{"formula": "a-SiO2 (4.1 OH/nm²)", "case": "reaction O-H* + MoO2Cl2 → O-MoO2Cl* + HCl at a full inhibitor layer of phenol (bound by phenol + OH* → C6H5O* + H2O; 4.1 per nm²), less one molecule per cell,, simulation cell cross-section 1.45 nm²", "xc": "HSE06-D3(BJ)//r2SCAN+rVV10", "remark": "not checked against measurements; one patch of a glass that a learned potential made; the slab has a lower form", "energy of the transition state with respect to the separated reactants [eV]": 0.99, "activation barrier from the adsorbed state [eV]": 1.66, "reaction energy to the adsorbed products, relative to the separated reactants [eV]": 0.82, "ΔE_rxn (separated reactants → separated products) [eV]": 0.30}
{"formula": "bare tungsten(110)", "case": "reaction SiH(NMe2)3 → Si(NMe2)3* + H* (SiH(NMe2)3 = tris(dimethylamino)silane) at a full inhibitor layer of butanethiol (bound by BuSH → C4H9S* + ½ H2; 6.1 per nm²), less one molecule per cell,, simulation cell cross-section 1.48 nm²", "xc": "r2SCAN+rVV10", "remark": "not checked against measurements; from a constrained structure, not a true saddle; the inhibitors move aside, over an unknown barrier; the reference layer relaxed to a lower form", "energy of the transition state with respect to the separated reactants [eV]": 3.38, "activation barrier from the adsorbed state [eV]": 3.91}
{"formula": "clean TiN (100) facet", "case": "reaction Mo(CO)6 → Mo(CO)5* + CO* at a full inhibitor layer of octylphosphonic acid (bound by OctPO3H2 → PC8H18O3* + ½ H2; 5.0 per nm²), simulation cell cross-section 1.78 nm²", "xc": "r2SCAN+rVV10", "remark": "not checked against measurements; a surface atom is drawn up, over an unknown barrier; from a constrained structure, not a true saddle", "energy of the transition state with respect to the separated reactants [eV]": 5.01, "activation barrier from the adsorbed state [eV]": 5.56, "change in transition-state energy due to the inhibitor (inhibited − uninhibited, most favorable site on each) [eV]": 6.10}
{"formula": "bare ruthenium(0001)", "case": "reaction SiH2(NEt2)2 → C8H21N2Si* + H* (by C-H scission; SiH2(NEt2)2 = bis(diethylamino)silane) at a full inhibitor layer of butanethiol (bound by BuSH → C4H9S* + ½ H2; 5.7 per nm²), less one molecule per cell,, simulation cell cross-section 1.57 nm²", "xc": "rev-vdW-DF2//r2SCAN+rVV10", "remark": "not checked against measurements; an unconfirmed saddle", "energy of the transition state with respect to the separated reactants [eV]": 0.83, "activation barrier from the adsorbed state [eV]": 1.42, "change in transition-state energy due to the inhibitor (inhibited − uninhibited, most favorable site on each) [eV]": 3.88}